First-principles data

## amorphous Ta2O5 surface bearing 4.7 OH groups per nm², reaction Hf(NMe2)4 → HfC8H24N4(H2)* (in which the surface's O-H bond parts, with what it took from the surface in brackets; Hf(NMe2)4 = tetrakis(dimethylamido)hafnium) at a full inhibitor layer of trimethoxy(propyl)silane (bound by Si(nPr)(OMe)3 + H* → SiC5H13O2* + CH4O; 1.6 per nm²), 1.27 nm² supercell, gas pressure 10 Pa
transition-state theory on r²SCAN+rVV10 results
remark: not checked against measurements; from a constrained structure, not a true saddle; one patch of a glass that a learned potential made; the product can fall back, so it assumes a further step that takes 1 s; the slab has a lower form; the top may be a constrained point on the way into the layer; with estimated vibrations
log10 of the net rate per site in s⁻¹, ignoring competing reactions (150 °C): -10.5
log10 of the net rate per site in s⁻¹, ignoring competing reactions (250 °C): -12.3
log10 of the net rate per site in s⁻¹, ignoring competing reactions (350 °C): -13.5

## oxygen vacancy in 2:3:1 amorphous In-Ga-Zn oxide (In:Ga:Zn cation ratio), realization no. 5 of the 174-atom cell
HSE06 + transition-state theory with r²SCAN prefactors results
remark: a learned potential made the glass; not checked against measurements
log10 of the defect's diffusivity in cm²/s (at 100 °C, Fermi level at the conduction band minimum, with trapping at charge 0): -20.9
log10 of the defect's diffusivity in cm²/s (at 200 °C, Fermi level at the conduction band minimum, with trapping at charge 0): -16.9
log10 of the defect's diffusivity in cm²/s (at 300 °C, Fermi level at the conduction band minimum, with trapping at charge 0): -14.3
log10 of the defect's diffusivity in cm²/s (at 400 °C, Fermi level at the conduction band minimum, with trapping at charge 0): -12.5